First-principles data

formula	space group	system	functional	remark	result
an isolated pair of neutral Ca and Lu atoms	-	lowest electronic state found, relative to the separate atoms	scalar-relativistic Hartree-Fock	not checked against measurements	energy relative to the separated atoms at R = 2.2 Å 3.189 eV; energy relative to the separated atoms at R = 2.4 Å 1.704 eV; energy relative to the separated atoms at R = 2.6 Å 0.750 eV; energy relative to the separated atoms at R = 2.8 Å 0.174 eV
amorphous HfO$_{2}$ surface with an OH density of 6.7 nm⁻²	-	reaction Hf(NMe2)4 → HfC8H24N4(H)* (in which the surface's O-H bond parts, with what it took from the surface in brackets; Hf(NMe2)4 = tetrakis(dimethylamido)hafnium) at a full inhibitor layer of butylamine (bound by BuNH2 + OH* → C4H10N* + H2O; 4.2 per nm²), 10 Pa gas pressure, 1.19 nm² cell	transition-state theory on rev-vdW-DF2//r²SCAN+rVV10	not checked against measurements; a product has no bond to the surface, and might desorb; an unconfirmed saddle; one patch of a glass that a learned potential made; the product can fall back, so it assumes a further step that takes 1 s; with estimated vibrations	log10 of the net rate per site in s⁻¹ at 150 °C, ignoring competing reactions -27.8; log10 of the net rate per site in s⁻¹ at 250 °C, ignoring competing reactions -26.5; log10 of the net rate per site in s⁻¹ at 350 °C, ignoring competing reactions -25.6
gas-phase dissociation Mo(allyl)2⁻ → Mo(allyl) + allyl⁻	-	-	ωB97M-V//ωB97X-D3(BJ)	not checked against measurements; a ground state's spin is unsure	dissociation energy (T = 0 K) 3.51 eV
the reaction Al(CH3CH(CH2)CH3)Cl* → AlCl* + CH3CH(CH2)CH3* on Al-terminated RuAl(100)	-	-	RPBE//rev-vdW-DF2	this method puts whole depositions too far uphill	ΔE of reaction with adsorbates at infinite separation 0.29 eV
anatase TiO$_{2}$(101) with 5.2 HCl per nm² adsorbed on the clean surface	-	1.16 nm^2 surface supercell	r²SCAN+rVV10	-	average Bader charge on added Cl atoms coordinated to 1 Ti -0.58 e; ⟨d(Cl–Ti)⟩ for added Cl bonded to 1 Ti 2.275 angstrom
cyclo[CCHCHCHCH] adsorbed on Si-terminated C49-TiSi2(021) (axes a < c < b)	-	-	rev-vdW-DF2	-	net charge of the adsorbed species by Bader analysis -2.30 e; adsorption-induced work function change at a coverage of one adsorbate per 1.36 nm² -0.45 eV; highest harmonic wavenumber of the adsorbate 3037 1/cm
zinc blende SiC	-	C-site Nb (Nb$_\text{C}$), charge state +1, off-center Nb, free-carrier scattering neglected, defect concentration 1×10²⁰ cm⁻³	r²SCAN + T-matrix and Boltzmann transport	this method missed its lab check on dopants that give free carriers; the defect's scattering is probably a little low; may not be converged in the phonon mesh	lattice contribution to thermal conductivity at room temperature including boundary scattering with L$_{b}$ = 20 nm 25.5 W/(m·K); lattice contribution to thermal conductivity at room temperature including boundary scattering with L$_{b}$ = 100 nm 47.4 W/(m·K); lattice contribution to thermal conductivity at room temperature including boundary scattering with L$_{b}$ = 1000 nm 69.8 W/(m·K)
regular B-N bond near the interface of h-BN on monolayer MoS2	-	1.8 Å into the h-BN from interface 1, total charge 0, reaction: among the atoms of B-N + H2, a step that breaks H-H and forms B-H and N-H	HSE06+D3(BJ)	one path at one site in one model; an end point may not be fully relaxed; may include a change elsewhere in the stack; not checked against measurements	energy difference between final and initial states, E$_{f}$ − E$_{i}$ 1.18 eV
isolated hafnium atom on a free-standing hexagonal BN monolayer with a single boron vacancy	-	-	rev-vdW-DF2 on r²SCAN+rVV10 geometries	not checked against measurements; leaving the opening costs more	through-plane migration barrier across the sheet from the landing site 2.12 eV
neutral Cl atom interacting with a neutral Xe atom in vacuum	-	most stable electronic state found, E = 0 for the dissociated atoms	scalar-relativistic CCSD(T)	not checked against measurements	energy relative to the separated atoms at R = 0.4 Å 2999.3 eV; energy relative to the separated atoms at R = 0.45 Å 2187.4 eV; energy relative to the separated atoms at R = 0.5 Å 1646.9 eV; energy relative to the separated atoms at R = 0.6 Å 975.7 eV; energy relative to the separated atoms at R = 0.7 Å 591.0 eV; energy relative to the separated atoms at R = 0.8 Å 380.3 eV
α-quartz SiO$_{2}$	-	O–H defect pair (O$_\text{i}$–H$_\text{i}$), net magnetization 0 μB (q = +1), 1 μB (q = 0), metastable geometry for q = 0	r²SCAN	a lower electronic state was found; such energies were too low in their lab check	vertical transition energy for radiative electron capture, initial charge state +1 0.66 eV; vertical absorption energy for exciting a valence band electron to the defect at charge +1 5.95 eV
initially clean β-Si$_{3}$N$_{4}$(10$\bar{1}$0) with 6.0 N/nm² replaced by F (3 F per N)	-	1.32 nm^2 surface supercell	r²SCAN+rVV10	a rebuilt layer, which a real surface needn't reach	pre-modification mean Bader charge of surface Si that becomes bonded to 2 added F 3.12 e; mean Bader charge of surface Si bonded to 2 added F, after modification 3.31 e
F on O's site in amorphous Ga-Zn oxide (Ga:Zn = 1:2)	-	at an O site originally bonded to Zn at 1.90 Å, Zn at 1.92 Å, Zn at 1.95 Å, Zn at 2.04 Å, Fermi level at the conduction band minimum, against ½F2 and ½O2	HISS	a learned potential made the glass; not checked against measurements; one site in one model; the ion has left its site, so it's more like an interstitial near a neutral vacancy	defect formation energy, q = -1 -0.22 eV
elementary step N$_{2}$H$_{4}$* + Br* ⟶ NH$_{2}$NH* + HBr* on Br-precovered Mo(110) at 3.6 Br per nm²	-	cell cross-section 1.12 nm^2	harmonic transition-state theory on rev-vdW-DF2	this method missed its lab check on clean surfaces' barriers	log10(k$_{f}$/s⁻¹) at 200 °C, per site at unit coverages -6.3; log10(k$_{f}$/s⁻¹) at 300 °C, per site at unit coverages -2.8; log10(k$_{f}$/s⁻¹) at 400 °C, per site at unit coverages -0.3; log₁₀(k_−1/s⁻¹), reverse step, per site with θ = 1 for each reacting adsorbate, T = 300 °C 7.1
near-interface O vacancy in SiO$_{2}$/4H-SiC(11$\bar{2}$0)	-	4.0 Å from interface 2 in a-SiO$_{2}$, coordinated by 2 Si	HSE	one site in one model; a metastable level; not converged with the cell's size; this method missed its lab check; includes rebonding	offset ΔQ of the potential energy minima in the configuration coordinate diagram, +1/0 16.8 amu^½ Å
zinc-substituted zincblende Al$_{0.67}$Sc$_{0.33}$N with a cation-site dopant fraction of 12.5% balanced by vacancies at 4.17% of the nitrogen positions	-	cell and ions relaxed to zero stress, single Al$_{26}$Sc$_{16}$Zn$_{6}$N$_{46}$ SQS cell	GGA-PBEsol	not checked against measurements	energy referenced to the wurtzite polymorph 100.5 meV per formula unit
gas-phase reaction InCl2(SH) → InCl2 + SH	-	-	ωB97M-V//PBE0-D3(BJ)	not checked against measurements	bond dissociation enthalpy, ΔH_298 295.1 kJ/mol; Δ$_{r}$G (298 K, 1 bar) 251 kJ/mol; Δ$_{r}$G (500 K, 1 bar) 221 kJ/mol; Δ$_{r}$G (700 K, 1 bar) 191 kJ/mol
w-AlN:Y with Y at 8.33% of cation sites	-	cell and ions relaxed to zero stress, single Al$_{44}$Y$_{4}$N$_{48}$ SQS cell	r²SCAN	-	v$_{L}$ along c at constant D 10.11 km s⁻¹
t-Hf$_{0.5}$Zr$_{0.5}$O$_{2}$:Ca (P42/nmc) with 3.12% Ca on the cation sublattice and 1.56% charge-compensating V_O on the O sublattice	-	-2% biaxial strain relative to the polar phase's (111) plane, lowest-energy orientation for this phase, one Zr$_{16}$Hf$_{15}$CaO$_{63}$ SQS cell	HSE06 on r²SCAN+rVV10 geometries	not checked against measurements; the tetragonal cell is distorted, and is tetragonal only on average	calculated electronic band gap (counting any defect levels) 5.53 eV
gas-phase reaction Sc(dmap)3 + H2O → Sc(OH)(dmap)2 + Hdmap	-	dmap: 1-dimethylamino-2-propoxo	PBE0-D3(BJ)	not checked against measurements; the saddle lies below the separated products; the reactants first form a complex; the barrier from the reactants' complex may be much higher	one-step enthalpic barrier at 298 K, measured from the isolated reactants -19.8 kJ/mol; Eyring activation entropy of one step at 298 K and 1 bar, with separated reactants as reference -173 J/(mol K)
dissociation of adsorbed CH$_{2}$CH into adsorbed CH$_{2}$C and H on Rh(111)	-	-	harmonic transition-state theory on RPBE//rev-vdW-DF2	-	log10 k$_{f}$(200 °C) in s⁻¹ 12.1; log10 k$_{f}$(300 °C) in s⁻¹ 12.3; log10 k$_{f}$(400 °C) in s⁻¹ 12.4; log₁₀(k_−1/s⁻¹), reverse step, per site with θ = 1 for each reacting adsorbate, T = 300 °C 7.8
Zr5RuSb3	P63/mcm	r2SCAN structure	r²SCAN+SOC + Boltzmann transport with a constant relaxation time	the same calculation in r2SCAN missed its lab check on Hall coefficients for a constant mean free path; the mean Hall coefficient's sign depends on the scattering that is assumed	ordinary Hall effect (OHE) coefficient in a weak a-axis magnetic field at 295 K (negative for electrons) 5.20 ×10⁻¹⁰ m³/C; low-field ordinary Hall coefficient R$_{H}$ at 295 K for B ∥ c -14.7 ×10⁻¹⁰ m³/C; ordinary Hall coefficient R$_{0}$ in the weak-field limit at 295 K, averaged over directions (negative for electron-like carriers) -1.45 ×10⁻¹⁰ m³/C
the reaction Mo(NH)Br2* → MoNBr2* + H* on Mo/N-terminated β-Mo2N(001)	-	-	harmonic transition-state theory on r²SCAN+rVV10//rev-vdW-DF2	the same calculation in rev-vdW-DF2 missed its lab check on barriers; a lower path, on which other bonds change too, may exist	log10 k$_{f}$(200 °C) in s⁻¹ 1.3; log10 k$_{f}$(300 °C) in s⁻¹ 3.5; log10 k$_{f}$(400 °C) in s⁻¹ 5.1; log₁₀(k_−1/s⁻¹), reverse step, per site with θ = 1 for each reacting adsorbate, T = 300 °C 1.3
Ru$_{2}$Al$_{3}$	#139	N at a vacancy trap on the Al sublattice, lowest-energy Al site, N coordinated by 1 Al and 4 Ru, vacancy formation energy included, N referenced to N$_{2}$ gas and Al to the pure element	r²SCAN+rVV10 on rescaled r²SCAN geometries	not checked against measurements	solution energy E$_{sol}$ excluding zero-point energy 2.89 eV; impurity solution energy after r2SCAN zero-point correction 2.90 eV